DFT results

## ordered Mg₀.₅Zn₀.₅O (No. 26), manganese dopant on a magnesium site (Mn_Mg), chemically ordered alloy
DFT (r2SCAN) results
Mn–O nearest-neighbour bond length for charge 0: 2.04 Å
Mn off-site displacement, q = 0: 0.01 Å

## zircon-type HfSiO₄, manganese dopant on a silicon site (Mn_Si)
hybrid DFT (HSE06) results
Mn–O nearest-neighbour bond length for charge -1: 1.81 Å
Mn off-site displacement, q = -1: 0.00 Å
Mn–O nearest-neighbour bond length for charge -2: 1.90 Å
Mn off-site displacement, q = -2: 0.00 Å

## macedonite (PbTiO₃), manganese dopant on a lead site (Mn_Pb)
DD-RSH-CAM results
Mn–O nearest-neighbour bond length for charge +1: 1.86 Å
Mn off-site displacement, q = +1: 1.20 Å
Mn–O nearest-neighbour bond length for charge 0: 2.14 Å
Mn off-site displacement, q = 0: 0.53 Å
Mn–O nearest-neighbour bond length for charge -1: 2.11 Å
Mn off-site displacement, q = -1: 0.58 Å